Calculated properties

According to r2SCAN-L, BaZrTi2O7 (space group C2, no. 5) has a calculated smallest direct gap of 3.910 eV.
At the HSE06+D3(BJ) level, Hg3GeO4 (space group P1, no. 1) ((100) biaxial strain, ε = +0.75%) shows a calculated smallest direct gap of 3.244 eV.